1. Bi2CaO8Te (space group Cmmm, #65): r2SCAN meta-GGA bulk modulus B_0 135 GPa